Computed values

r2SCAN run on O₅SSr₂ in C2/m, #12 finished: magnetization M = 0.00 μB per atom